First-principles data

antipolar o-Hf0.5Zr0.5O2 (211) film (Pbca, freestanding, 5 cation layers thick), Miller indices referred to a 10.0 × 5.2 × 5.1 Å cell, alternating Hf and Zr planes, 4 O each replaced by 2 F per surface per 90 Å² cell by r2SCAN+rVV10 (remark: not checked against measurements) -> average cation Bader charge in cation layer 1 (counted from the surface with the higher vacuum level) 2.70 e, average cation Bader charge in cation layer 2 (counted from the surface with the higher vacuum level) 2.67 e, average cation Bader charge in cation layer 3 (counted from the surface with the higher vacuum level) 2.67 e, average cation Bader charge in cation layer 4 (counted from the surface with the higher vacuum level) 2.67 e, average cation Bader charge in cation layer 5 (counted from the surface with the higher vacuum level) 2.70 e
Pca2₁ ZrO2 with Sr on 6.25% and Ta on 12.5% of the cation sites, zero stress, single Zr26Ta4Sr2O64 SQS, single domain, axis 1 ∥ long axis, axis 3 ∥ P (fluorite reference) by DFT-LDA (remark: not checked against measurements) -> piezoelectric stress constant e33 -1.37 C/m², piezoelectric stress constant e31 -1.28 C/m², piezoelectric stress constant e32 -1.88 C/m², piezoelectric stress constant e15 -0.03 C/m², piezoelectric stress constant e24 1.03 C/m²
hafnium diboride in P6/mmm, Ni solute, rich limits from the elemental reference phases or the onset of spontaneous vacancy formation, neglecting secondary compound phases by RPBE on r2SCAN geometries (remark: not checked against measurements; may not be converged with the cell's size; this route is in doubt) -> Hf-rich equilibrium activation enthalpy of interstitial diffusion, with its most stable site as the zero of energy 7.66 eV, B-rich equilibrium activation enthalpy of interstitial diffusion, with its most stable site as the zero of energy 6.90 eV
Ge-Ge bond oxidation of GeH2(OH)-GeH3 (germanium cluster model) by H2O2 with F⁻ in aqueous solution, 3 additional explicit water molecules, 1 M preassociated etchant, single-step oxidation by ωB97M-V/C-PCM//B3LYP-D4 (remark: this method missed its lab check) -> reactant-complex free energy at 25 °C, referenced to the free reactants 19.3 kJ mol⁻¹, transition-state Gibbs free energy relative to separated reactants, formation of 2 Ge-O bonds with Ge-Ge and O-O cleavage and H transfer at 25 °C 118.3 kJ mol⁻¹, Gibbs energy ΔG of the post-reactive complex relative to the reactants at infinite separation (25 °C) -351.9 kJ mol⁻¹
elementary step Al(C2H5)3* → Al(C2H5)2* + C2H5* on θ-CuAl2(001) (Al termination) precovered with 2.2 hexafluoroacetylacetonate (hfac) per nm², 1.83 nm² cell, hfac: hexafluoroacetylacetonate by rev-vdW-DF2 (remark: this method missed its lab check on clean surfaces' barriers; the layer rearranges into a lower form than its reference; the barrier may be too high, as the path starts above the reactants' lowest state; the surface itself rearranges; counts from the reactant's rearranged layer; the top may be too high, as its layer is in a higher form than the reactant's; the search may have missed a lower arrangement of the layer; only an estimate, as no saddle converged) -> transition-state energy relative to the adsorbed reactant 0.44 eV
ZrO2 in the monoclinic P21/c phase, Al substituting on 6.25% of cation sites and Cl on 3.12% of anion sites, fully relaxed, single Zr30Al2O62Cl2 SQS by r2SCAN+rVV10 -> effective coordination number of Cl 2.8, mean interatomic distance from Cl to its bonded neighbors 2.407 Å
pristine tetragonal SrTiO3(001) with TiO2 termination, etch step *TiF3 + HF(g) → *TiF3-F + H (on 1 O), where F is shared with Ti, Sr and Sr (HF splitting its H-F bond; once the site has reacted with 3 HF), lateral cell area of 1.21 nm² by HSE06-D3(BJ)//r2SCAN+rVV10 (remark: not checked against measurements; other bonds change too; the product isn't quite the equation's) -> energy change from the separated reactants to the product -1.51 eV
gallia(101) surface in C2/m, β-gallia-type structure, axes b < c < a, β = 104°, 16.4 Å slab, relaxed in the 1×1 cell, a corrugated cut whose sides interlock by 1.27 Å, with Ga outermost on both sides, for the Ga atom 0.63 Å below the outermost atom by r²SCAN (remark: may depend on the slab's thickness; the clean faces are a reconstruction, which may need heat to form) -> out-of-plane displacement Δz from the bulk site (positive outward) 0.72 Å, magnitude of the lateral shift from the unrelaxed bulk position 1.74 Å, Bader effective charge Q 1.90 e, shortest Ga-O interatomic distance 1.763 Å
H-capped InP(001)-2×2, reaction In(CH3)3(g) + H* → In(CH3)2* + CH4(g) (exchange with a surface group; the molecule's C atom bonds to the surface group's H atom, and the rest of the molecule stays on the surface) at a surface P atom, 1 H/dimer, cell area 1.39 nm² by r2SCAN+rVV10 -> lower bound on the magnitude of the imaginary frequency at the transition state 925 cm⁻¹
a-InGaZnO (In:Ga:Zn = 2:3:1), Ga atom (with a share of the trapped electrons; neighbours O at 1.86, 1.88 and 1.89 Å; nearest metal Zn at 2.45 Å; 1.65 Å from the defect) at an O vacancy (charge 0; the missing O was bonded to 2 In, 1 Ga and 1 Zn; nearest metals Zn at 1.6 Å, Ga at 1.7 Å, In at 2.4 Å, In at 2.6 Å and In at 3.5 Å) by r²SCAN (remark: not checked against measurements; a learned potential made the glass; with the core hole its sign may differ) -> initial-state ΔBE(Ga 1s) vs. the Ga mean in the defect-free film 0.01 eV, initial-state ΔBE(Ga 1s) vs. the same atom without the defect -0.13 eV
ZrSSe (S-Zr-Se from the bottom) on SnS2 bilayer sliding from AbC AbC to AbC BcA stacking, site letters run upward, cations lowercase and anions uppercase, layers constrained to equal in-plane lattice constants by DFT-LDA (remark: not checked against measurements) -> a 3.638 Å, electrostatic potential step change (top − bottom, in vacuum) 25.3 mV, half the magnitude of the change in 2D out-of-plane polarization on switching 0.112 pC/m, E_b for sliding from AbC AbC stacking 32.33 meV per unit cell, area-normalized sliding barrier from AbC AbC stacking 2.822 meV Å⁻², sliding barrier starting from the AbC BcA stacking configuration 3.48 meV per unit cell
ferroelectric orthorhombic hafnium dioxide, complex of Sr at the Hf position and Y at the Hf position, charge 0, spin 1/2, about C1 symmetry, nucleus: Hf with 7 O at 2.06 to 2.20 Å, 2.12 Å from the atom with the most spin by HSE (remark: a lower, rearranged state exists; the electron may be partly the host's own; the isotropic part lacks core polarization) -> smallest-magnitude principal value of the ¹⁷⁷Hf hyperfine tensor -20.3 MHz, principal component of A(¹⁷⁷Hf) with the second-largest magnitude -21.6 MHz, hafnium-177 hyperfine interaction tensor eigenvalue farthest from zero -22.6 MHz
bare NiSi(010), in the setting Pnma, whose b is the shortest axis, C atom (bonded to H and 2 C, and to Si of the surface) of intact adsorbed Ru(EtCp)2, coverage 0.44 per nm² by PBEsol ΔSCF on r2SCAN+rVV10 geometries (remark: its lab check passed, but had no case like this; the thin slab distorts; the surface is metastable, as it has a lower form; partly dissociated, with a bond stretched by over 18%) -> C 1s core-level binding energy relative to E_F (calibrated against one experimental peak) 284.27 eV
reaction Ti(cyclo[CCHCHCHCH])Cl3* → TiCl3* + cyclo[CCHCHCHCH]* on Si-terminated C49-TiSi2(021) (axes a < c < b) by harmonic transition-state theory on r2SCAN+rVV10//rev-vdW-DF2 (remark: the same calculation in rev-vdW-DF2 missed its lab check on barriers; the saddle has no imaginary mode on a rigid slab; a much lower path may exist; DFT didn't follow the whole path) -> base-10 logarithm of the forward reaction rate constant in s⁻¹ at 200 °C -0.3, base-10 logarithm of the forward reaction rate constant in s⁻¹ at 300 °C 2.0, base-10 logarithm of the forward reaction rate constant in s⁻¹ at 400 °C 3.7
alpha-quartz SiO2 in P3221, S on O's site next to Zr on Si's site, charge +2 by r²SCAN (remark: such values missed their lab check) -> defect-induced change in the 1s binding energy of one oxygen atom 1.5 Å from the center of the defect (initial-state model, relative to the perfect crystal) 4.03 eV, initial-state O 1s core-level binding-energy shift relative to the perfect crystal (single atom 2.2 Å from the defect center, lower value of the 2 inequivalent sites at that distance) 1.64 eV, O 1s BE shift vs. defect-free bulk in the initial-state approximation (single atom 2.2 Å from the defect centre, higher-valued of 2 environments at this distance) 1.80 eV, defect-induced change in the 2p binding energy of one silicon atom 2.9 Å from the center of the defect (initial-state model, relative to the perfect crystal) 1.40 eV, defect-induced change in the 2p binding energy of one silicon atom 3.1 Å from the center of the defect (initial-state model, relative to the perfect crystal) 2.51 eV, defect-induced change in the 2p binding energy of one silicon atom 3.4 Å from the center of the defect (initial-state model, relative to the perfect crystal) 1.36 eV
clean Ti(0001) surface, surface Ti atom (bonded to 9 Ti, and to 2 Cl and Mo of the adsorbate; level with the adsorbate-free surface's top heavy atom; one of 2 alike) beside the adsorbed product of the step MoCl5 → MoCl4* + Cl*, coverage 0.84 × 10¹⁴ cm⁻² by r2SCAN+rVV10 (remark: the product may have lower forms) -> shortest Ti–Ti bond length 2.80 Å, d_max(Ti–Ti) 3.03 Å, titanium–chlorine bond distance to the adsorbate 2.58 Å, titanium–molybdenum bond distance to the adsorbate 2.67 Å
amorphous ternary oxide containing indium and zinc in a mole ratio of 1 to 5, Zn atom (bonded to 4 O; 3.90 Å from the defect) at an O vacancy holding one H (charge +1; as H on metal; the missing O was bonded to 4 Zn; nearest metals Zn at 1.9 Å, Zn at 2.0 Å, Zn at 2.1 Å, Zn at 2.1 Å and Zn at 3.5 Å) by r²SCAN (remark: such values missed their lab check; a learned potential made the glass) -> ⁶⁷Zn NQCC (C_Q) -23.6 MHz, quadrupole asymmetry parameter η 0.12
the aqueous cleavage of the Si-Si bond of SiH2(SiH3)-SiH3 (a cluster model of silicon) by HF2⁻, 2 further explicit waters, etchant at 1 mol/L, associative path by DLPNO-CCSD(T)/CBS//B3LYP-D4 plus ωB97M-V/SMD solvation (remark: this method missed its lab check; in ωB97M-V/SMD it lies below a neighboring minimum, so is no barrier from that side) -> G(TS2) − G(separated reactants) for the Si–Si bond-breaking step at 25 °C 100.2 kJ mol⁻¹
MoO2I2* → MoOI2* + O* on Mo(321) precovered with 5.4 Si/nm², simulation cell of 1.11 nm² in the surface plane by rev-vdW-DF2 -> d_TS(Mo-O), breaking bond 2.63 Å, transition-state imaginary-mode wavenumber with immobile slab atoms, sign dropped 76 cm⁻¹, net adsorbate charge at the transition state from Bader analysis -3.00 e, ZPE correction to the forward barrier -0.01 eV
hydroxylated (-111) surface of monoclinic ZrO2 with 4.5 bridging OH groups per nm², surface O atom (bonded to 3 Zr, and to Ta of the adsorbate; 0.8 Å below the adsorbate-free surface's top heavy atom) beside the adsorbed product of the step O-H* + TaCl5 → O-TaCl4* + HCl, coverage 0.75 × 10¹⁴ cm⁻² by r2SCAN ΔSCF on r2SCAN+rVV10 geometries (remark: its lab check passed, but had no case like this; the product may have lower forms) -> O 1s core-level binding energy (CLBE, from the surface's pre-adsorption vacuum level, aligned to one measured peak) 535.03 eV, ΔE_B(O 1s) relative to the substrate line 0.37 eV, initial-state contribution to the O 1s core-level shift relative to the substrate peak 0.49 eV, core-hole screening contribution to the O 1s BE shift relative to the substrate signal -0.12 eV
4H-carborundum in P63mc, complex of B at the Si position and Ga at the Si position, 4H polytype, charge -1, spin 1/2, on the hexagonal site of Si and the hexagonal site of Si, about C1 symmetry, nucleus: Si with 4 C at 1.89 to 1.90 Å, 1.89 Å from the atom with the most spin by r2SCAN on HSE06 geometries -> spin-up minus spin-down electron count in the atom's Voronoi cell 0.005 electrons
amorphous ternary oxide containing indium and zinc in a mole ratio of 1 to 3, O atom (bonded to 1 In and 3 Zn; 1.96 Å from the defect) at interstitial H (charge +1; as a hydroxyl; nearest metals Zn at 2.3 Å, Zn at 2.5 Å, Zn at 2.5 Å, Zn at 2.5 Å and In at 2.6 Å) by r²SCAN (remark: not checked against measurements; a learned potential made the glass; without the cell's charged background, about 0.2 eV higher per unit of positive charge; with the core hole its sign may differ) -> initial-state ΔBE(O 1s) vs. the O mean in the defect-free film 0.20 eV, initial-state ΔBE(O 1s) vs. the same atom without the defect 0.20 eV
H-Si(110) surface with each top Si atom singly terminated, etch step (*Si)(*SiH)2SiBr + H2O(g) → (*Si)(*SiH)SiBr(OH) + *SiH2 (H2O breaking the Si-Si chain bond), periodic slab with a lateral area of 1.25 nm² by HSE06-D3(BJ)//r2SCAN+rVV10 (remark: r2SCAN+rVV10 missed its lab check on barriers) -> activation barrier relative to the adsorbed reactants 2.65 eV, transition state energy E_TS referenced to the free reactants 2.48 eV, ΔE‡_rev 1.72 eV
Janus monolayer Si2SeTe of SnS type with Si–Se in the top sublayer and Si–Te in the bottom sublayer, optimized after seeding polar displacements by r2SCAN+rVV10 (remark: not checked against measurements; another form is lower than the polar one) -> VBM w.r.t. upper vacuum, at 0.72 ΓX from Γ -4.257 eV, conduction band minimum relative to the vacuum above (at 0.17 of the way from Y to S) -3.578 eV
a Ge dangling bond (backed by two Ge and one O) near the interface of HfO2 on Ge(001), 0.4 Å into the Ge from interface 2, the lower (001) face of Ge against HfO2, total charge 0, reaction: Ge-H + H′2 → Ge-H′ + HH′ by HSE (remark: one path at one site in one model; an end point may not be fully relaxed; not checked against measurements) -> energy of the final configuration relative to an isolated uncharged passivated centre and one H2 molecule in vacuum 0.63 eV
nickel monoaluminide in Pm-3m, Mn_Al–O_Ni pair with O off-center, structure type: CsCl, supercell: 108 sites, pair distance: 4.52 Å, site-to-site distance: 4.75 Å, shared host neighbors: none, O coordination: 4 Al + 1 Ni by PBEsol on rescaled r2SCAN geometries (remark: not checked against measurements; may include binding to the vacancy beside O) -> binding energy of the complex (positive if association is favoured) 0.015 eV
a-InGaZnO (In:Ga:Zn = 3:1:2), O atom (bonded to 3 In and 1 Zn; 3.99 Å from the defect) at interstitial H (charge -1; as H on metal; nearest metals In at 1.8 Å, Zn at 2.0 Å, Ga at 2.7 Å, In at 2.8 Å and Zn at 2.9 Å) by r²SCAN (remark: not checked against measurements; a learned potential made the glass; usually not the lowest form at this charge; includes a lasting rearrangement of the glass; without the cell's charged background, about 0.2 eV higher per unit of positive charge; with the core hole its sign may differ) -> initial-state ΔBE(O 1s) vs. the O mean in the defect-free film 0.16 eV, initial-state ΔBE(O 1s) vs. the same atom without the defect 0.11 eV
gaseous Ru(PhEt), name: (ethylbenzene)ruthenium by binary-encounter-Bethe (BEB) theory on G0W0 levels//ωB97X-D3(BJ) (remark: not checked against measurements) -> total electron-impact ionization cross section at 50 eV 29.1 Å², total electron-impact ionization cross section at 70 eV 30.1 Å², total electron-impact ionization cross section at 100 eV 28.9 Å², total electron-impact ionization cross section at 200 eV 22.6 Å², total electron-impact ionization cross section at 500 eV 13.2 Å², total electron-impact ionization cross section at 1000 eV 7.95 Å²
held-flat layered hexagonal AlN with O on the anion sublattice (6.25% of sites) and compensating vacancies on the cation sublattice (2.08% of sites), clamped to the wurtzite phase's (0001) plane at -3% biaxial strain, Al47N45O3 cell by r²SCAN (remark: the same calculation in HSE06 missed its lab check) -> calculated bandgap (counting any defect levels) 4.4 eV
dissociation of SiBr4* into SiBr3* and Br* on the Si-terminated Mo3Si(110) surface precovered with 11.8 Si atoms/nm², simulation cell of 1.35 nm² in the surface plane by harmonic transition-state theory on rev-vdW-DF2 (remark: this method missed its lab check on clean surfaces' barriers; the saddle is mainly another motion than the bond's breaking) -> base-10 logarithm of the forward reaction rate constant in s⁻¹ at 200 °C 8.5, base-10 logarithm of the forward reaction rate constant in s⁻¹ at 300 °C 9.2, base-10 logarithm of the forward reaction rate constant in s⁻¹ at 400 °C 9.7, log10 γ at 300 °C, γ = reaction probability per gas-surface collision -2.7
m-ZrO2 (space group P21/c) with substitutional La at 6.25% and Sc at 6.25% of cation sites plus charge-compensating vacancies at 3.12% of O sites, fully relaxed, single Zr28La2Sc2O62 SQS by DFT-LDA -> mean static relative permittivity at constant strain 20.0, minimum principal value of the static relative permittivity tensor at fixed strain 17.4, ε_2^S (static, ε_1^S ≤ ε_2^S ≤ ε_3^S, principal values) 20.3, largest principal static ε_r at constant strain 22.3
hydrogen-covered germanium (001) 2×1 surface, reaction Ga(CH3)3(g) + H* → Ga(CH3)2* + CH4(g) (exchange with a surface group; the two bonds swap partners) at a surface Sn atom next to Ge, 2.56 nm² slab cell by transition-state theory on ωB97M-V//r2SCAN+rVV10 (remark: not checked against measurements) -> log10 of the gas-surface reaction rate in s⁻¹ per free site at a reactant gas pressure of 1 Torr and 300 °C -5.0, log10 of the gas-surface reaction rate in s⁻¹ per free site at a reactant gas pressure of 1 Torr and 400 °C -4.2, log10 of the gas-surface reaction rate in s⁻¹ per free site at a reactant gas pressure of 1 Torr and 500 °C -3.6, log10 of the rate constant in s⁻¹ from the adsorbed state at 300 °C 2.9, log10 of the rate constant in s⁻¹ from the adsorbed state at 400 °C 4.3, log10 of the rate constant in s⁻¹ from the adsorbed state at 500 °C 5.4